{"compound": "CaPtO3", "space_group": "Cmcm", "method": "Boltzmann equation in the hybrid HSE06", "share of the lattice thermal conductivity that is tunnelling between modes at 300 K by the Boltzmann equation in HSE06 [%]": 0.73, "ratio of the best direction's lattice thermal conductivity to the worst's at 300 K by the Boltzmann equation in HSE06": 4.11, "lattice thermal conductivity in its worst direction at 300 K by the Boltzmann equation in HSE06 [W/(m K)]": 11.49, "mean width of the phonons, as a share of their frequency, at 300 K by the Boltzmann equation in HSE06 [%]": 0.78, "mean lattice thermal conductivity in HSE06 at 300 K [W/(m K)]": 27.1}